Crystal; Space group; Case; Functional; Step in an electron's potential energy across the fault (going towards the cation face) [eV]
CdS; P63mc; (0001) I1 intrinsic stacking fault; HSE06 on r2SCAN geometries; -0.043
AlAs; F-43m; embedded four-layer slab with hexagonal stacking on (111), for the two interfaces together; PBEsol on r2SCAN geometries; 0.097
InAs; P63mc; T2-type planar fault (I3) lying on (0001); HSE06 on r2SCAN geometries; -0.028
BeTe; F-43m; coherent twin boundary on (111), a rotation twin; LDA on r2SCAN geometries; -0.025
InSb; F-43m; intrinsic stacking fault on (111); PBEsol on r2SCAN geometries; -0.004
GaAs; P63mc; extrinsic-type stacking fault on the (0001) plane; LDA on r2SCAN geometries; 0.008
BeO; P63mc; I1 stacking fault on (0001), under 3% compressive strain along the plane's normal, counting the work against that constant stress; HSE06 on r2SCAN geometries; -0.182
CdSe; F-43m; extrinsic-type stacking fault on the (111) plane; LDA on r2SCAN geometries; 0.040
InP; P63mc; I_2 stacking fault on (0001); HSE06 on r2SCAN geometries; -0.038
ZnSe; F-43m; coherent twin boundary with (111) as the twin plane, twinned by rotation, not reflection, normal strain −3%, stress held constant and its work counted; HSE06 on r2SCAN geometries; 0.011
ZnS; F-43m; extrinsic-type stacking fault on the (111) plane; HSE06 on r2SCAN geometries; 0.029
ZnTe; F-43m; embedded four-layer slab with hexagonal stacking on (111), for the two interfaces together; HSE06 on r2SCAN geometries; -0.028
GaSb; F-43m; extrinsic-type stacking fault on the (111) plane; HSE06 on r2SCAN geometries; -0.015
BP; F-43m; coherent twin boundary with (111) as the twin plane, rotation twin; PBEsol on r2SCAN geometries; -0.047
SiC; P63mc; cubic stacking inclusion, four layers thick, on (0001), for the two interfaces together; LDA on r2SCAN geometries; -0.501
CdTe; F-43m; extrinsic stacking fault on (111); LDA on r2SCAN geometries; 0.004